DFT (PBEsol) run on CdZnMg4S6 (No. 5) finished: calculated smallest valence-to-conduction band gap at the same k-point = 1.296 eV